Relaxed structures from a DFT study of interstitial O near the interface of Al2O3 on 4H-SiC(0001)

They can include metastable forms and reference structures, such as a clean host or a free molecule. Learned potentials proposed many of the starting structures, and made any amorphous part.

A periodic cell (Al100C150H8O163Si150, charge +1, net moment 1 μB), relaxed in HSE06:
571
Lattice="10.6706 11.0892 0 -11.5242 11.0892 0 0.2194 0.2714 24.2736" pbc="T T T"
C -3.361 11.887 0.124
C 7.737 11.877 0.122
C -0.783 3.075 0.221
C -3.796 3.741 0.213
C -4.626 6.653 0.227
C 0.423 8.201 0.207
C -5.529 9.633 0.183
C 5.577 9.616 0.186
C -1.206 14.168 0.232
C -4.215 14.843 0.224
C 3.844 15.518 0.18
C -5.033 17.753 0.23
C 0.004 19.292 0.209
C 0.056 0.091 0.284
C 2.199 2.337 0.348
C 1.273 5.232 0.339
C -7.676 7.508 0.282
C 3.412 7.511 0.302
C -2.435 8.907 0.258
C -8.518 10.471 0.281
C 2.577 10.468 0.277
C -0.382 11.172 0.292
C -6.36 12.65 0.338
C 4.737 12.599 0.323
C -2.845 20.003 0.256
C 4.29 4.512 0.412
C -1.651 5.975 0.426
C 1.778 13.415 0.376
C 0.857 16.317 0.369
C -2.066 17.066 0.435
Si -2.505 2.515 0.792
Si -6.369 6.183 0.775
Si -4.218 8.399 0.797
Si 6.902 8.412 0.801
Si -5.049 11.357 0.811
Si 6.049 11.35 0.811
Si -2.914 13.604 0.8
Si 5.17 14.353 0.849
Si 0.443 1.836 0.894
Si -3.381 5.444 0.905
Si 4.808 6.287 0.922
Si 1.682 7.007 0.877
Si -7.188 9.203 0.913
Si 3.925 9.226 0.931
Si -10.232 9.892 0.891
Si 0.863 9.891 0.891
Si -2.109 10.675 0.86
Si 8.997 10.681 0.853
Si 0.024 12.922 0.89
Si -3.786 16.543 0.921
Si 1.27 18.096 0.871
Si 2.574 4.042 1.044
Si -0.412 4.732 1.05
Si -1.199 7.695 0.992
Si -8.044 12.165 0.978
Si 3.055 12.156 0.993
Si -5.827 14.327 0.975
Si 2.201 15.136 1.006
Si -1.612 18.788 0.995
Si -0.821 15.825 1.061
C -2.504 2.518 2.724
C -6.369 6.221 2.709
C -4.201 8.436 2.715
C 6.905 8.44 2.724
C -5.063 11.388 2.73
C 6.036 11.382 2.729
C -2.93 13.608 2.733
C 0.486 1.805 2.784
C -3.373 5.468 2.789
C 4.745 6.247 2.791
C 1.744 6.961 2.779
C -1.224 7.702 2.845
C -7.214 9.202 2.783
C 3.887 9.203 2.796
C -10.189 9.924 2.779
C 0.908 9.919 2.78
C -2.083 10.665 2.757
C 9.022 10.669 2.753
C 3.039 12.143 2.834
C -8.06 12.15 2.824
C 0.059 12.888 2.783
C -5.915 14.362 2.825
C 5.169 14.355 2.753
C -3.794 16.562 2.804
C 1.317 18.053 2.777
C -1.646 18.795 2.848
C 2.605 4.021 2.873
C -0.384 4.739 2.881
C 2.185 15.11 2.851
C -0.81 15.828 2.89
Si -1.235 1.302 3.398
Si -2.11 4.232 3.432
Si -5.087 4.993 3.391
Si 3.035 5.762 3.443
Si -2.946 7.2 3.409
Si -5.919 7.943 3.363
Si 5.194 7.975 3.408
Si -8.917 8.687 3.415
Si 2.179 8.689 3.422
Si -0.805 9.437 3.422
Si -3.788 10.156 3.381
Si 7.317 10.166 3.383
Si -6.761 10.907 3.418
Si 4.34 10.916 3.426
Si -9.776 11.644 3.423
Si 1.323 11.643 3.425
Si -1.657 12.387 3.401
Si -4.617 13.099 3.402
Si 6.46 13.116 3.368
Si 3.48 13.876 3.439
Si -2.526 15.321 3.444
Si -5.49 16.095 3.443
Si 2.614 16.845 3.419
Si -3.362 18.297 3.42
Si -1.228 20.53 3.423
Si 0.893 3.508 3.48
Si 0.05 6.475 3.467
Si -7.623 13.869 3.461
Si 0.48 14.596 3.466
Si -0.369 17.565 3.467
C -1.23 1.301 5.295
C 0.906 3.509 5.346
C -2.094 4.244 5.316
C -5.081 4.995 5.287
C 3.042 5.742 5.324
C 0.054 6.47 5.339
C -2.943 7.208 5.298
C -5.924 7.947 5.27
C 5.179 7.958 5.298
C -8.912 8.686 5.305
C 2.187 8.684 5.31
C -0.802 9.437 5.306
C -3.791 10.16 5.279
C 7.311 10.163 5.281
C -6.775 10.907 5.301
C 4.325 10.908 5.307
C -9.767 11.644 5.308
C 1.33 11.642 5.309
C -1.657 12.388 5.297
C -4.64 13.114 5.294
C 6.453 13.118 5.274
C -7.626 13.866 5.333
C 3.472 13.866 5.319
C 0.483 14.596 5.338
C -2.519 15.333 5.326
C -5.501 16.088 5.319
C 2.614 16.83 5.309
C -0.371 17.56 5.339
C -3.367 18.301 5.308
C -1.227 20.528 5.307
Si 0.476 1.781 5.943
Si -3.373 5.485 5.924
Si -6.349 6.229 5.925
Si 4.749 6.235 5.944
Si -1.236 7.709 5.93
Si -4.223 8.439 5.918
Si 6.883 8.447 5.933
Si -7.202 9.177 5.923
Si 3.894 9.184 5.937
Si 0.905 9.917 5.936
Si -2.089 10.663 5.921
Si 9.012 10.665 5.923
Si -5.067 11.387 5.922
Si 6.033 11.395 5.918
Si -8.058 12.134 5.935
Si 3.039 12.138 5.93
Si 0.052 12.871 5.941
Si -2.941 13.61 5.939
Si 8.15 13.611 5.928
Si -5.912 14.357 5.938
Si 5.184 14.359 5.92
Si 2.192 15.101 5.94
Si -0.804 15.831 5.95
Si -3.791 16.578 5.942
Si 1.336 18.053 5.948
Si -1.657 18.8 5.934
Si 0.481 21.006 5.934
Si 2.615 4.011 5.953
Si -0.384 4.742 5.952
Si 1.759 6.965 5.956
C 0.482 1.779 7.822
C 2.617 4.007 7.831
C -0.38 4.74 7.829
C -3.362 5.491 7.803
C 4.749 6.231 7.825
C 1.759 6.954 7.834
C -1.233 7.711 7.804
C -4.226 8.44 7.803
C 6.875 8.443 7.814
C -7.207 9.179 7.816
C 3.889 9.182 7.825
C 0.91 9.908 7.816
C -2.091 10.664 7.803
C 9.009 10.665 7.805
C -5.077 11.388 7.802
C 6.021 11.39 7.8
C -8.058 12.136 7.812
C 3.039 12.138 7.809
C 0.056 12.868 7.82
C -2.95 13.612 7.82
C 8.146 13.612 7.814
C -5.91 14.362 7.816
C 5.187 14.362 7.805
C 2.191 15.096 7.822
C -0.804 15.829 7.828
C -3.785 16.582 7.815
C 4.323 17.317 7.811
C 1.335 18.043 7.828
C -1.657 18.801 7.807
C 0.485 20.998 7.815
Si -0.814 3.005 8.437
Si -1.659 5.992 8.444
Si -2.521 8.936 8.437
Si 8.581 8.938 8.442
Si -0.374 11.136 8.435
Si -3.383 11.882 8.442
Si 7.715 11.884 8.44
Si -6.346 12.632 8.429
Si 4.751 12.634 8.424
Si 1.767 13.37 8.448
Si -1.238 14.095 8.438
Si -7.195 15.591 8.448
Si 3.903 15.59 8.438
Si -2.08 17.082 8.449
Si -0.799 22.225 8.437
Si 1.329 5.229 8.466
Si -4.638 6.714 8.452
Si 3.464 7.457 8.463
Si 0.472 8.183 8.453
Si -5.5 9.665 8.459
Si 5.598 9.67 8.464
Si -8.485 10.416 8.454
Si 2.61 10.42 8.456
Si -9.331 13.368 8.452
Si -4.207 14.872 8.463
Si 6.887 14.871 8.455
Si 0.906 16.318 8.46
Si -5.062 17.806 8.462
Si 3.04 18.543 8.454
Si 0.05 19.272 8.452
C -0.827 2.99 10.313
C -1.642 6.007 10.313
C -4.632 6.709 10.333
C 0.481 8.168 10.343
C -2.526 8.943 10.311
C 8.574 8.944 10.315
C -0.369 11.121 10.315
C -3.406 11.876 10.335
C 7.691 11.876 10.333
C -6.346 12.646 10.297
C 4.75 12.646 10.293
C -1.252 14.079 10.312
C -7.193 15.583 10.338
C 3.903 15.583 10.33
C -2.065 17.097 10.316
C -5.058 17.8 10.342
C 3.029 18.537 10.347
C 0.057 19.258 10.342
C -0.795 22.21 10.317
C 1.327 5.209 10.368
C 3.455 7.45 10.355
C -5.512 9.659 10.36
C 5.586 9.662 10.366
C -8.487 10.429 10.356
C 2.608 10.431 10.357
C -9.325 13.373 10.358
C 1.772 13.375 10.354
C -4.198 14.894 10.372
C 6.897 14.893 10.367
C 0.903 16.299 10.363
Si 0.474 1.766 10.899
Si 2.627 4.007 10.946
Si -0.413 4.729 10.94
Si 4.764 6.226 10.947
Si -2.099 10.659 10.902
Si 8.999 10.661 10.903
Si 0.048 12.855 10.897
Si -2.967 13.597 10.896
Si 8.128 13.597 10.894
Si -5.898 14.36 10.919
Si 5.197 14.361 10.915
Si 2.201 15.098 10.942
Si -0.835 15.818 10.937
Si 4.337 17.314 10.939
Si -3.313 5.549 11.03
Si 1.75 6.926 10.965
Si -1.243 7.728 10.955
Si -4.224 8.425 10.991
Si 6.875 8.429 10.996
Si -7.219 9.169 10.952
Si 3.877 9.173 10.957
Si 0.906 9.886 10.95
Si -5.121 11.386 10.976
Si 5.977 11.391 10.977
Si -8.033 12.16 10.958
Si 3.063 12.161 10.955
Si -3.737 16.64 11.033
Si 1.327 18.014 10.963
Si -1.666 18.818 10.957
Si 0.481 20.975 10.951
H 0.5 1.72 12.373
H 4.734 6.199 12.437
H 0.073 12.807 12.372
H 4.309 17.287 12.429
O -0.535 4.657 12.521
O -2.021 10.736 12.534
O 9.074 10.738 12.535
O -0.947 15.742 12.517
O 2.787 4.019 12.624
O 1.83 6.877 12.625
O -1.354 7.902 12.607
O -4.189 8.291 12.588
O 6.912 8.296 12.592
O -7.339 9.259 12.601
O 3.757 9.268 12.606
O 0.887 9.685 12.593
O -5.348 11.436 12.604
O 5.751 11.451 12.607
O -7.886 12.251 12.635
O 3.207 12.253 12.631
O -3.081 13.536 12.558
O 8.008 13.535 12.556
O -5.902 14.286 12.589
O 5.188 14.285 12.586
O 2.359 15.111 12.622
O 1.407 17.966 12.624
O -1.777 18.993 12.608
O 0.459 20.773 12.594
O -3.107 5.718 12.656
O -3.528 16.809 12.658
Al -2.99 7.426 13.544
Al -6.852 10.828 13.464
Al 4.244 10.839 13.469
Al -7.487 14.003 13.547
Al 3.604 14.003 13.545
Al -3.41 18.52 13.544
Al -1.743 4.08 13.655
Al 2.004 8.484 13.666
Al -0.94 9.433 13.679
Al -1.957 12.128 13.746
Al 9.134 12.124 13.75
Al 6.475 13.44 13.739
Al -4.612 13.451 13.748
Al -2.155 15.172 13.654
Al 1.578 19.571 13.668
Al -1.362 20.524 13.68
Al 2.552 5.413 13.926
Al 2.123 16.502 13.928
O -0.772 2.604 14.131
O -1.19 13.694 14.136
O -0.626 11.109 14.41
O 10.47 11.111 14.41
O -3.365 3.763 14.577
O -2.404 8.903 14.607
O -8.385 10.123 14.587
O 2.711 10.131 14.594
O -3.564 12.113 14.592
O 7.527 12.112 14.598
O -6.375 13.049 14.63
O 4.708 13.04 14.627
O -3.774 14.857 14.583
O -2.826 19.999 14.609
O 3.935 4.392 14.721
O 2.87 7.075 14.716
O 3.504 15.477 14.724
O 2.443 18.163 14.72
O 0.47 8.768 14.764
O 0.045 19.86 14.77
O 1.264 4.531 14.946
Al -10.015 11.025 14.867
Al 1.083 11.031 14.869
O -9.51 12.738 14.889
O 1.594 12.741 14.892
O -1.338 5.202 15.048
O 0.841 15.624 14.955
O -1.747 16.31 15.027
Al 0.702 2.779 15.054
O -5.959 10.474 15.131
O 5.134 10.479 15.137
Al 0.283 13.874 15.061
O -3.466 6.814 15.231
O -3.89 17.911 15.225
Al -3.147 5.129 15.707
Al -3.546 16.234 15.7
Al -4.414 11.175 15.762
Al 6.676 11.184 15.775
Al 0.136 5.472 15.957
Al -0.287 16.564 15.97
Al -7.289 9.607 16.05
Al 3.807 9.611 16.056
Al -2.949 8.374 16.207
Al 4.299 12.449 16.229
Al -6.783 12.451 16.23
Al -3.377 19.47 16.205
Al -7.083 15.472 16.406
Al 4.003 15.466 16.411
Al 2.832 7.153 16.47
Al 2.406 18.241 16.476
O -0.155 2.369 16.631
O 0.963 6.875 16.605
Al 0.369 8.608 16.585
O -10.527 10.654 16.617
O 0.578 10.659 16.617
O -0.563 13.474 16.642
O 0.54 17.97 16.612
Al -0.057 19.695 16.595
O -5.297 15.468 16.75
O -6.576 7.999 16.813
O 4.523 8.004 16.802
O -8.795 8.869 16.843
O 2.297 8.867 16.842
O 5.785 15.456 16.753
O -3.734 10.007 16.883
O 7.362 10.013 16.889
O -5.119 12.463 16.876
O 5.955 12.461 16.889
O -7.648 11.112 17
O 3.458 11.109 17.028
O -1.395 8.453 17.142
O 3.61 13.846 17.129
O -7.474 13.853 17.118
O -1.828 19.506 17.155
O -2.234 5.049 17.311
O 3.245 5.526 17.251
O -2.611 16.169 17.289
O 2.82 16.614 17.262
Al 0.227 0.924 17.55
O 0.326 4.683 17.609
Al -0.194 12.018 17.554
O -0.076 15.786 17.632
Al -1.085 3.552 17.729
O -3.808 7.442 17.705
Al -4.67 14.034 17.655
Al 6.403 14.027 17.681
O -4.219 18.54 17.695
Al -9.185 10.428 17.847
Al -1.484 14.659 17.75
Al 1.91 10.42 17.857
O -2.994 13.717 18.078
O 8.081 13.693 18.068
Al -5.473 7.766 18.186
Al 5.64 7.774 18.161
Al -2.47 6.461 18.349
Al -2.821 17.608 18.317
Al 1.855 5.16 18.373
O -9.688 12.179 18.372
O 1.408 12.16 18.39
Al 1.453 16.243 18.41
O -1.45 11.226 18.535
O 9.656 11.212 18.547
O 0.567 9.072 18.626
Al -8.237 13.177 18.556
Al 2.839 13.18 18.568
O 0.148 20.152 18.616
Al -3.972 10.301 18.665
Al 7.115 10.3 18.674
O -5.544 9.46 18.88
O 5.542 9.461 18.881
Al -1.21 9.055 18.956
Al -1.627 20.176 18.982
O -0.508 2.619 19.23
O 2.36 3.537 19.178
O -0.901 13.711 19.244
O 1.943 14.626 19.2
O 2.711 9.941 19.334
O -8.41 9.976 19.343
O -5.343 14.532 19.338
O -1.301 7.233 19.414
O -6.867 12.22 19.365
Al 8.699 12.537 19.388
Al -2.368 12.552 19.389
O 5.724 14.538 19.356
O -1.69 18.361 19.439
O -5.74 6.446 19.504
O 5.385 6.435 19.456
O -4.151 11.895 19.543
O 6.926 11.886 19.548
O 4.158 12.258 19.487
O 1.616 6.45 19.609
O -2.903 9.311 19.612
O 8.187 9.309 19.615
Al -6.794 10.432 19.653
Al 4.307 10.452 19.664
O -3.326 16.603 19.706
O 1.26 17.506 19.682
O -2.975 5.502 19.762
Al 1.764 8.405 19.825
Al 1.344 19.489 19.826
Al -4.631 5.103 19.939
Al -4.98 16.199 19.878
Al 0.987 2.807 20.07
Al 0.58 13.918 20.12
Al -5.561 13.057 20.353
Al 5.472 13.133 20.451
O -7.723 8.102 20.6
O 3.333 8.056 20.647
Al -1.696 6.287 20.915
Al -2.104 17.377 20.915
Al 4.433 6.825 20.969
Al -6.669 6.87 21.047
O -0.895 9.692 20.986
O -10.085 12.412 21.007
O -1.324 20.779 20.973
O 1.079 12.448 21.056
O 0.69 4.148 21.183
O -1.927 12.244 21.204
O 9.146 12.23 21.205
O 0.254 15.256 21.205
Al 1.443 5.83 21.341
O 3.309 5.425 21.381
Al -2.592 9.188 21.41
Al 8.506 9.18 21.41
O -6.603 10.303 21.423
O 4.491 10.274 21.43
O -7.286 13.479 21.443
Al 1.075 16.887 21.427
O 1.363 9.075 21.526
Al 10.671 11.344 21.505
Al -0.387 11.354 21.504
O 0.939 20.141 21.517
O 3.981 13.629 21.612
O 2.994 16.546 21.603
O -0.096 6.835 21.724
O -2.828 7.399 21.713
O -4.978 16.262 21.683
O -0.513 17.909 21.745
O -3.248 18.491 21.721
O -4.655 5.142 21.779
O 5.688 7.826 21.84
O -4.379 13.407 21.785
O 6.754 13.422 21.793
O -5.38 7.868 21.851
O -1.852 4.685 22.011
Al -8.071 9.285 22.03
Al 3.021 9.288 22.043
O 7.24 10.333 21.977
O -3.847 10.355 21.969
O -2.29 15.767 22.024
Al -8.667 12.408 22.123
Al 2.547 12.515 22.139
Al 3.66 3.892 22.201
Al -3.292 12.03 22.376
Al 7.79 12.017 22.379
Al -3.447 3.952 22.518
Al -0.029 8.537 22.518
Al -5.364 9.588 22.486
Al 5.728 9.551 22.488
Al -3.902 15.04 22.503
Al -0.44 19.595 22.525
Al -4.223 6.781 22.571
Al 3.507 15.143 22.623
Al -4.654 17.85 22.551
Al -0.257 4.202 22.726
Al -0.695 15.308 22.74
O 2.532 2.756 23.145
O -7.562 8.039 23.143
O -1.755 9.141 23.136
O -8.344 10.902 23.053
O 2.768 10.941 23.056
O -11.084 11.488 23.144
O -2.163 20.252 23.133
O 1.247 5.251 23.203
O 3.557 8.066 23.195
O -0.038 11.433 23.154
O 2.182 13.89 23.198
O 0.802 16.345 23.233
O -6.804 15.692 23.352
H 4.928 12.866 23.503
H -6.149 12.974 23.519
H -1.38 6.291 23.611
H -1.805 17.378 23.62
